Simulation summary

HSE06 on r²SCAN geometries predicts that a Zn atom (neighbours O at 1.88, 1.92 and 1.93 Å; nearest metal In at 3.09 Å; 2.01 Å from the defect) at an O vacancy (charge +1; the missing O was bonded to 1 In, 1 Ga and 2 Zn; nearest metals Ga at 1.8 Å, Zn at 2.0 Å, In at 2.3 Å, Zn at 2.6 Å and Ga at 3.5 Å) in amorphous InGaZnO4 with a low mass density of 5.53 g cm⁻³ (remark: not checked against measurements; a learned potential made the glass; the isotropic part lacks core polarization; this form is never the stable one in HSE06) has an isotropic HFCC of ⁶⁷Zn of 141 MHz, a zinc-67 principal hyperfine parameter A of smallest magnitude of 133 MHz, a principal ⁶⁷Zn hyperfine coupling constant of intermediate magnitude of 134 MHz and a ⁶⁷Zn hyperfine tensor eigenvalue of greatest magnitude of 155 MHz.